First-principles data

Q: What does vdW-DF give for MoCu3RuNi3 (Aem2)?
A: The electronic DOS in a window of about ±0.4 eV centered on the Fermi energy is 1.031 states/eV per atom.

Q: What does BLYP give for Ti2FeIr2CuGa2 (P-4m2) (P-4m2 order with 100% unlike pairs)?
A: The electronic DOS in a window of about ±0.4 eV centered on the Fermi energy is 0.589 states/eV per atom.

Q: What does r2SCAN meta-GGA give for Mn2Pd4SiGe (Amm2) (no spin)?
A: The electronic DOS in a window of about ±0.4 eV centered on the Fermi energy is 1.055 states/eV per atom.

Q: What does r2SCAN meta-GGA give for VW2O6 (P42/mnm, #136)?
A: The electronic DOS in a window of about ±0.4 eV centered on the Fermi energy is 0.304 states/eV per atom, the spin polarization P close to the Fermi level is 43.30 %, the arithmetic mean of the Voigt and Reuss shear moduli is 127.6 GPa, the isotropic Young's modulus in the Voigt–Reuss–Hill (VRH) scheme is 330.2 GPa, the elastic tensor component C11 is 383.1 GPa and the elastic tensor component C12 is 267.8 GPa.

Task: estimate the LAK result for Sn4HfSe7Te3 (P3m1, #156).
Answer: electronic DOS in a window of about ±0.4 eV centered on the Fermi energy 0.174 states/eV per atom

Q: What does r2SCAN meta-GGA give for BaPtPb (P213) (on the lattice of BaPtGe) (remark: doubtful: the average over energy may be far from the value at the Fermi level itself, and can even change the other way)?
A: The electronic DOS in a window of about ±0.4 eV centered on the Fermi energy is 0.314 states/eV per atom.

Task: estimate the SOGGA11 result for In2CrTeO8 (Cmmm).
Answer: electronic DOS in a window of about ±0.4 eV centered on the Fermi energy 0.198 states/eV per atom, spin polarization P close to the Fermi level 97.94 % and highest spin magnetic moment among all atomic sites 1.995 μB

Task: estimate the r2SCAN meta-GGA result for Pu2C3-type Y2C3 (uniaxially strained by -2% along [110]).
Answer: electronic DOS in a window of about ±0.4 eV centered on the Fermi energy 0.293 states/eV per atom, strain energy 0.438 meV atom⁻¹ and uniaxial stress (tension positive) -2.702 GPa